{"compound": "Nb2AuSn", "space_group": "P4/mmm", "method": "r²SCAN", "abs(C_Q) for Au [MHz]": 353, "max. NQR freq. (Au) [MHz]": 176}